## Ga vacancy with added H near the interface of Si3N4 on the polar faces of Al0.25Ga0.75N, depth 3.2 Å in Al0.25Ga0.75N from interface 1 between metal-polar (0001) Al0.25Ga0.75N and Si3N4
DFT-HSE06 results
remark: one site in one model; a broken-symmetry spin state; this method missed its lab check
(+1/0) charge transition level above the VBM of Al0.25Ga0.75N: 0.84 eV